MnIn2SbSe6 [No. 15] | r2SCAN+rVV10 | density of states at the Fermi level 0.30 per eV per atom
Sr2MgAl2 [Immm] | r2SCAN | density of states at the Fermi level 0.56 per eV per atom
Sc-Ir compound Sc3Ir [No. 62] | r2SCAN | density of states at the Fermi level 0.59 per eV per atom
Cu-Al compound Cu8Al [No. 139] | r2SCAN | density of states at the Fermi level 0.30 per eV per atom
Hf-Pt-Cu compound Hf2PtCu3 [No. 99] | r2SCAN | density of states at the Fermi level 0.31 per eV per atom
Sc-Zn compound Sc2Zn3 [No. 63] | r2SCAN | density of states at the Fermi level 0.57 per eV per atom
Hf-Nb-Mn compound HfNbMn [No. 107] | r2SCAN | density of states at the Fermi level 0.85 per eV per atom
Dy-Pt-In compound DyPt4In [No. 216] | r2SCAN | density of states at the Fermi level 0.58 per eV per atom
NiIrSe4 [C2/m] | r2SCAN+rVV10 | density of states at the Fermi level 0.32 per eV per atom
titanium manganese platinum carbide Ti2MnPtC [No. 123] | r2SCAN | density of states at the Fermi level 0.76 per eV per atom
HfGa2Al8 [Immm] | r2SCAN | density of states at the Fermi level 0.37 per eV per atom
Ba8Bi10O27 [R-3] | r2SCAN | density of states at the Fermi level 0.062 per eV per atom
Sr-Au-Zn-Ga compound Sr2Au4Zn3Ga [No. 115] | r2SCAN | density of states at the Fermi level 0.40 per eV per atom
lanthanum zinc phosphide La2ZnP [No. 63] | r2SCAN+rVV10 | density of states at the Fermi level 0.77 per eV per atom
bismuth palladium sulfide BiPdS [No. 198] | r2SCAN | density of states at the Fermi level 0.34 per eV per atom
scandium vanadium carbide ScVC2 [No. 194] | r2SCAN | density of states at the Fermi level 0.32 per eV per atom